{"formula": "nitrogen diffusion toward the stepped Ru(10-15) surface from below", "case": "the most weakly bound atom of an adsorbed layer of 9.9 N atoms/nm² (10 per cell), with the others left on the surface, from its most stable site 2.15 to 4.3 Å deep to that up to 2.15 Å deep", "xc": "RPBE on rescaled rev-vdW-DF2 geometries", "remark": "not checked against measurements", "overall ΔE‡ (no ZPE correction) [eV]": 0.91}
{"formula": "(101)-oriented alpha-cristobalite SiO2 with a silanol number of 4.9 OH/nm2 (all single silanols)", "case": "reaction O-AlEt2* + H2 → O-AlHEt* + C2H6 (co-reactant's ligand exchange; following O-H* + AlEt3 → O-AlEt2* + C2H6; the grafted Al is bonded to one O and one OH of the surface), 1.63 nm² cell", "xc": "rev-vdW-DF2//r2SCAN+rVV10", "remark": "r2SCAN+rVV10 missed its lab check on barriers; includes a rearrangement after desorption", "effective barrier with desorption included (largest climb from any state to a later one along the reaction path) [eV]": 1.58}